First-principles data

Task: estimate the r2SCAN on r2SCAN+rVV10 geometries result for a free-standing (001) film of 6 cation layers cut from monoclinic (P21/c) HfO2 (2×1 cell, bare, doped with 1 Ti for Hf per 53 Å² cell, dopants in the middle layers) (remark: not checked against measurements).
Answer: E_sol vs. TiO₂ (rutile, consumed) and HfO₂ (monoclinic, released) 0.275 eV per Ti and magnitude of the dopant-induced change in the vacuum potential step across the slab 0.01 eV